crystal  symmetry  case  functional  remark  substitution energy E_sub [eV]
YAlO3  R-3c  Cd substituting for Al, 1 in 8  DFT (LDA)  doubtful: it includes the strain energy of another functional's geometry  9.37
La6GaAs  P4/mmm  Ge atom occupying an As lattice site, substituted fraction x = 1/4  DFT-PBE  -  0.67
Hf3TiC4  Cmmm  Mn atom occupying a Ti lattice site, substituted fraction x = 1/4  PET-OMat-S (machine-learned potential)  -  3.10
W2S3Se  Pmm2  Cr atom occupying a W lattice site (site 3 of 4), substituted fraction x = 1/8  PBE+D3(BJ)  -  0.65
Nb4As3P  Cm  Se atom occupying a P lattice site, substituted fraction x = 1/6  DFT-PBEsol  -  0.57
rock-salt LiCl  -  Mg atom occupying a Li lattice site, substituted fraction x = 1/27  SevenNet-l3i5 (machine-learned potential)  -  -0.14
AlSe  P-6m2  S atom occupying a Se lattice site (site 2 of 2), substituted fraction x = 1/16  rev-vdW-DF2  -  -0.50
cubic diamond (C)  -  substitutional Si dopant, substituted fraction x = 1/54  DFT (LDA)  doubtful: it includes the strain energy of another functional's geometry  4.46
TiCuAl4  P4/nmm  Zr atom occupying a Ti lattice site, substituted fraction x = 1/4  DFT-PBE  -  -0.17
VAsO5  Pmn2_1  P atom occupying an As lattice site, substituted fraction x = 1/4  DFT (LDA)  -  -3.32
Sc3InN4  P4/mmm  O atom occupying a N lattice site (next to 1 In and 5 Sc), substituted fraction x = 1/16  DFT (LDA)  doubtful: it includes the strain energy of another functional's geometry  -2.74
AgTaS3  Cmcm  Zr substituting for Ta, 1 in 6  DFT-PBE  -  -0.97
Sn2S3Se  Ima2  As atom occupying a Se lattice site, substituted fraction x = 1/4  PBE+D3  doubtful: it includes the strain energy of another functional's geometry  1.54
GeSi3  Pmma  Ga atom occupying a Si lattice site (site 3 of 3), substituted fraction x = 1/24  DFT (r2SCAN)  -  0.62
LiZnNbO4  P4_122  Ti atom occupying a Nb lattice site, substituted fraction x = 1/4  DFT-PBEsol  -  1.54
WCr2P3  P-6m2  Nb atom occupying a Cr lattice site, substituted fraction x = 1/8  rVV10  doubtful: it includes the strain energy of another functional's geometry  -0.48
VFeB2  Amm2  Al atom occupying a Fe lattice site, substituted fraction x = 1/7  DFT-PBE  -  0.81
Hf3GeO8  P-43m  Zr atom occupying a Hf lattice site, substituted fraction x = 1/6  SevenNet-0 (machine-learned potential)  -  0.62
rhombohedral BaTiO3  R3m  F substituting for O, 1 in 21  DFT (r2SCAN)  -  -0.64
LaB6  Pm-3m  N atom occupying a B lattice site, substituted fraction x = 1/24  PBE+D4  doubtful: it includes the strain energy of another functional's geometry  2.56
Ga3PAs2  Cm  Ge substituting for P, 1 in 6  DFT (r2SCAN)  doubtful: it includes the strain energy of another functional's geometry  1.64
wurtzite CdS  P6_3mc  Br atom occupying a S lattice site, substituted fraction x = 1/18  PET-OMat-S+D3(BJ) (machine-learned potential)  -  0.21
CdPtF6  R-3  Bi atom occupying a Pt lattice site, substituted fraction x = 1/4  DFT-PBE  -  -2.96
Hf3ZrO8  P-4m2  Ta atom occupying a Zr lattice site, substituted fraction x = 1/4  revPBE  doubtful: it includes the strain energy of another functional's geometry  3.35
GaB2P3  I-4m2  S substituting for P (next to 2 B), 1 in 15  MACE-MPA-0 (machine-learned potential)  -  0.20
ZrSnSe4  P2/m  P atom occupying a Se lattice site (next to 2 Sn and 1 Zr), substituted fraction x = 1/16  DFT (r2SCAN)  doubtful: it includes the strain energy of another functional's geometry  1.91
SnSiGe2  Pm  Al substituting for Si (site 1 of 3), 1 in 6  MACE-MPA-0 (machine-learned potential)  -  -0.04
NaGe3P3  Pmc2_1  S atom occupying a P lattice site (site 1 of 3), substituted fraction x = 1/12  DFT-PBEsol  doubtful: it includes the strain energy of another functional's geometry  0.35
HfTi3O8  Cm  N substituting for O (site 1 of 8), 1 in 24  MACE-MPA-0 (machine-learned potential)  -  4.28
GaAl2Sb2As  Cm  Sn atom occupying an Al lattice site, substituted fraction x = 1/10  DFT-PBE  doubtful  0.85
1T-PtSe2  -  Te atom occupying a Se lattice site, substituted fraction x = 1/18  DFT (LDA)  doubtful: it includes the strain energy of another functional's geometry  0.14
w-BN  -  C atom occupying a N lattice site, substituted fraction x = 1/36  DFT-PBE  -  4.14